Within DFT-LDA, the neutral V_Sr defect in LiSrP [P63/mmc, no. 194] (24-atom cell, from the pure elements) (remark: doubtful: it includes the strain energy of another functional's geometry) is found to have an E_f of 4.44 eV. L12 TiPd3 was studied in HSE06 hybrid DFT, where its mean density of states in a window of roughly ±0.4 eV centred on E_F equals 0.510 states/eV per atom. The Os_Fe defect (site 1 of 5) in Fe11Si [C2/m, no. 12] (1 in 33) was studied in r2SCAN+rVV10, where its substitution energy E_sub equals 0.64 eV. Within HSE06 hybrid DFT, Mg2Au3Ag3 [Immm, no. 71] is found to have a mean density of states in a window of roughly ±0.4 eV centred on E_F of 0.241 states/eV per atom. Within OFR2, Ca2LaYIr2Zn2 [C2, no. 5] (remark: doubtful: it includes the strain energy of another functional's geometry) is found to have a formation energy of -0.51 eV/atom. Ga2B3N3As2 [Cm, no. 8] was studied in r2SCAN-L, where its mean density of states in a window of roughly ±0.4 eV centred on E_F equals 0.154 states/eV per atom. Within DFT (PBEsol), the (11-20) surface of TaWMo2C4 [P3m1] (4.4 Å film) is found to have a work function φ of 4.33 eV. The (010) surface of Ca2Ga3Al [Cm] (4.5 Å film) was studied in HSE06 hybrid DFT (remark: doubtful), where its mean density of states in a window of roughly ±0.2 eV centred on E_F equals 0.682 states/eV per atom. ScAgSe2 [P-3m1, no. 164] was studied in HSE06 hybrid DFT, where its calculated minimum direct band gap equals 2.272 eV. ordered Sb2S1.5Se1.5 [Pmc21, no. 26] was studied in rev-vdW-DF2, where its hole effective mass m_h* harmonically averaged over directions equals 0.674 m₀. SrCa2PSb [P4mm] was studied in HSE06 hybrid DFT, where its elastic constant C44 equals 12.11 GPa, its Poisson's ratio ν_H in the Hill approximation equals 0.260, its longitudinal wave speed c_L in a polycrystal equals 4.093 km s⁻¹, its speed of sound (shear waves, polycrystal) equals 2.329 km s⁻¹ and its Θ_D (elastic) equals 235.6 K. A (11-20)-oriented surface of YScCTe [P63mc, no. 186] (7.3 Å film) was studied in DFT (PBEsol), where its surface energy γ equals 1.05 J m⁻². Within r2SCAN+D3(BJ), the neutral V_Br defect (next to 1 Cd and 2 Sn) in Cd2SnBr6 [C2/m, no. 12] (36-atom cell) is found to have an average outward movement of the atoms coordinating the defect site of -0.340 Å and a largest atomic shift in the host crystal of 0.404 Å. Within vdW-DF2, the (10-10) surface of ZrRhGa [P-62m] (6.2 Å film) (remark: doubtful: it includes the strain energy of another functional's geometry) is found to have a surface energy γ of 1.54 J m⁻². PtPdGe2 [Pmn21, no. 31] was studied in r2SCAN meta-GGA, where its volume per atom equals 16.3 Å³/atom. A (001)-oriented surface of Cu4MnSe4 [I-42m, no. 121] (16.7 Å film) was studied in optPBE-vdW, where its net spin moment equals 0.33 μB per atom.